r²SCAN run on dangling bond of N3≡Ga• type near the SiO2 interface with both polar faces of GaN, 0.7 Å into the GaN from interface 1, the Ga face, (0001), of GaN against SiO2, total charge 0, reaction: among the atoms of Ga-F + H2O, a step that breaks Ga-O, Ga-F and O-H and forms Ga-O, Ga-O and F-H (remark: one path at one site in one model; an end point may not be fully relaxed; may include a change elsewhere in the stack; the path dips below its end; not checked against measurements) finished: energy of the final configuration relative to an isolated uncharged passivated centre and one H2O molecule in vacuum = -0.20 eV
r2SCAN+rVV10 run on Cl/Si(111), coverage 10.4 Cl nm⁻², adsorbed on the clean 2×2 adatom/rest-atom reconstruction, removal of one surface atom as SiCl3(g), 1.53 nm² surface cell (remark: not checked against measurements; a rebuilt layer, which a real surface needn't reach; an upper bound) finished: minimum removal energy over the sites sampled, any ligands coming from the surface = 2.52 eV
harmonic transition-state theory on optB88-vdW//rev-vdW-DF2 run on SiH3CH3(ads) → SiH2CH3(ads) + H(ads) on NiSi(010) (Ni/Si termination, b < a < c) (remark: the same calculation in rev-vdW-DF2 missed its lab check on barriers; the barrier may be too low, as DFT didn't follow the whole path) finished: log10 of the rate constant of the forward reaction in s⁻¹ at 200 °C = 12.1, log10 of the rate constant of the forward reaction in s⁻¹ at 300 °C = 12.3, log10 of the rate constant of the forward reaction in s⁻¹ at 400 °C = 12.4, log10 of the reactive sticking coefficient at 300 °C = 0.0
r2SCAN on HSE06 geometries run on 3C-SiC [F-43m], point defect Pt_Si, 3C polytype, charge +1, spin 1/2, about C1 symmetry, nucleus: Si with 4 C at 1.88 Å, 3.1 Å from the atom with the most spin finished: net spin within the atom's Voronoi cell = 0.006 electrons